r²SCAN predicts that Lu5Ir3 (P63/mcm) has a crystal density of 13.97 g/cc, an energy relative to competing phases of 39 meV/atom, a cohesive energy per atom of 6.27 eV/atom and a density of states at the Fermi level of 0.45 per eV per atom.
a learned potential, on a structure that the potential relaxed and DFT didn't predicts that WPtO₄ (Cmmm) has a MLIP-relaxed volume (no DFT relaxation) of 13.81 Å3/atom, a formation energy from a machine-learning potential on its own relaxed structure without DFT relaxation of -1.355 eV/atom and a ΔE_MLIP vs. competing phases (MLIP-relaxed, not DFT-relaxed) of 269 meV/atom.
HSE gives CrGeTaN₄ (P4₁22) a calculated VBM–CBM gap of 1.45 eV.
Boltzmann equation in PET-MAD, on a structure that the potential relaxed and DFT didn't, with Ga's mass set to 102.9 gives AlGaO₃ (P6₃/mmc) (temperature: 300, mass of: Ga, mass: 102.9) a MLIP-BTE ⟨κ_l⟩ at room temperature with one element assigned a different mass of 12.78 W/(m·K), a κ_L along the highest-κ_L direction with one element's mass modified (BTE, MLIP, 300 K) of 13.56 W/(m·K), a lowest directional κ_L at room temperature from the phonon Boltzmann transport equation using a machine-learning interatomic potential, with one element's mass modified of 11.23 W/(m·K), a lattice thermal conductivity anisotropy ratio κ_max/κ_min at room temperature (BTE, machine-learned potential, one element's mass changed) of 1.21, an average isotopically pure lattice thermal conductivity at room temperature (BTE, machine-learning potential, atomic mass of one element changed) of 12.91 W/(m·K) and a mean frequency-normalised phonon broadening at room temperature from Boltzmann transport using an ML force field with one element's atomic mass artificially changed of 2.13 %.
r2SCAN+U predicts that LiNiAsO4 (Imma) has a G of 79 GPa and a Young's modulus (Y) of 202 GPa.
r²SCAN predicts that K14TlY10Sc5S30 (C2/m) has a net magnetization of 0.00 μB per atom.
a learned potential, on a structure that the potential relaxed and DFT didn't predicts that Tc₃Y₂Si (R-3m) has a MLIP-relaxed volume (no DFT relaxation) of 17.69 Å3/atom, a formation energy from a machine-learning potential on its own relaxed structure without DFT relaxation of -0.367 eV/atom and a ΔE_MLIP vs. competing phases (MLIP-relaxed, not DFT-relaxed) of 37 meV/atom.
G₀W₀@r2SCAN predicts that δ-Sb₂Te (start: r²SCAN) has a τ_e at 2 eV (G₀W₀) of 12.9 fs, an electron IMFP at 2 eV (G0W0) of 9.9 nm, a G0W0 hole lifetime at 2 eV of 19.2 fs, a hole IMFP at 2 eV (G0W0) of 14.4 nm and an electron IMFP at 5 eV (G0W0) of 1.9 nm.